Simulation summary

| Crystal | System | Theory | Remark | Result |
|---|---|---|---|---|
| CN overlayer on Mo(110) | 1.12 nm² cell | r2SCAN+rVV10//rev-vdW-DF2 | the surface itself rearranges; a forced packing, past saturation | mean formation energy per adsorbate (8.0 per nm², against CH4(g), NH3(g) and H2(g)) 1.32 eV |
| an adlayer of atomic H on N-terminated ε-TaN(10-11) | 1.12 nm² cell | RPBE//rev-vdW-DF2 | not checked against measurements | mean formation energy per adsorbate (23.2 per nm², against H2(g)) -0.20 eV |
| CH overlayer on W(110) | 1.14 nm² cell | RPBE//rev-vdW-DF2 | - | mean formation energy per adsorbate (14.1 per nm², against CH4(g) and H2(g)) 1.42 eV |
| Ni adatom layer on Ni/Si-terminated NiSi(111) | 1.16 nm² cell | r2SCAN+rVV10//rev-vdW-DF2 | not checked against measurements; lies above a mixture of thinner and denser layers in rev-vdW-DF2; may be far too high, as forms that rebuild the surface were set aside | mean formation energy per adsorbate (10.4 per nm², against Ni(s)) -0.07 eV |
| adlayer of MoCp on Si-terminated tetragonal MoSi2(112) | 1.65 nm² cell | RPBE//rev-vdW-DF2 | not checked against measurements | mean formation energy per adsorbate (0.6 per nm², against Mo(s), CH4(g) and H2(g)) 4.60 eV; mean formation energy per adsorbate (1.2 per nm², against Mo(s), CH4(g) and H2(g)) 4.54 eV; mean formation energy per adsorbate (1.8 per nm², against Mo(s), CH4(g) and H2(g)) 4.67 eV; mean formation energy per adsorbate (2.4 per nm², against Mo(s), CH4(g) and H2(g)) 4.72 eV; mean formation energy per adsorbate (3.0 per nm², against Mo(s), CH4(g) and H2(g)) 5.23 eV; mean formation energy per adsorbate (3.6 per nm², against Mo(s), CH4(g) and H2(g)) 5.59 eV |
| acac/Ir(211) | 1.09 nm² cell, acac: acetylacetonate | RPBE//rev-vdW-DF2 | not checked against measurements | mean formation energy per adsorbate (0.9 per nm², against CH4(g), H2O(g) and H2(g)) 5.29 eV; mean formation energy per adsorbate (1.8 per nm², against CH4(g), H2O(g) and H2(g)) 5.41 eV; mean formation energy per adsorbate (2.7 per nm², against CH4(g), H2O(g) and H2(g)) 5.97 eV; mean formation energy per adsorbate (3.7 per nm², against CH4(g), H2O(g) and H2(g)) 6.91 eV |
| an adlayer of Me-amd on Ni-terminated δ-Ni2Si(100) (axes b < a < c) | 1.05 nm² cell, Me-amd: N,N'-dimethylacetamidinate | rev-vdW-DF2 | not checked against measurements; the surface itself rearranges; a forced packing, past saturation | mean formation energy per adsorbate (4.8 per nm², against CH4(g), NH3(g) and H2(g)) 4.30 eV |
| an adlayer of (CH3)3CN on Mo/N-terminated β-Mo2N(001) | 1.08 nm² cell | optB88-vdW//rev-vdW-DF2 | not checked against measurements; a forced packing, past saturation | mean formation energy per adsorbate (4.6 per nm², against CH4(g), NH3(g) and H2(g)) 2.36 eV; mean formation energy per adsorbate (5.6 per nm², against CH4(g), NH3(g) and H2(g)) 3.24 eV |
| layer of adsorbed OH on aluminum-terminated Al3Ta (110) | 1.4 nm² cell | optB88-vdW//rev-vdW-DF2 | not checked against measurements | mean formation energy per adsorbate (0.7 per nm², against H2O(g) and H2(g)) -1.55 eV; mean formation energy per adsorbate (2.2 per nm², against H2O(g) and H2(g)) -1.58 eV; mean formation energy per adsorbate (4.3 per nm², against H2O(g) and H2(g)) -1.55 eV |
| atomic Ti adsorbed on Al-terminated γ-TiAl(110) | 1.37 nm² cell | RPBE//rev-vdW-DF2 | not checked against measurements | mean formation energy per adsorbate (0.7 per nm², against Ti(s)) 0.46 eV; mean formation energy per adsorbate (17.5 per nm², against Ti(s)) 0.08 eV; mean formation energy per adsorbate (19.0 per nm², against Ti(s)) 0.11 eV |
| layer of adsorbed CHC on silicon-terminated Mo3Si (110) | 1.35 nm² cell | r2SCAN+rVV10//rev-vdW-DF2 | not checked against measurements; the surface itself rearranges | mean formation energy per adsorbate (7.4 per nm², against CH4(g) and H2(g)) 3.25 eV; mean formation energy per adsorbate (8.1 per nm², against CH4(g) and H2(g)) 3.39 eV; mean formation energy per adsorbate (8.9 per nm², against CH4(g) and H2(g)) 3.51 eV; mean formation energy per adsorbate (11.8 per nm², against CH4(g) and H2(g)) 3.79 eV |
| adlayer of CoCp on Co/Si-terminated CoSi(100) | 1.56 nm² cell | rev-vdW-DF2 | not checked against measurements; a forced packing, past saturation | mean formation energy per adsorbate (5.1 per nm², against Co(s), CH4(g) and H2(g)) 5.91 eV |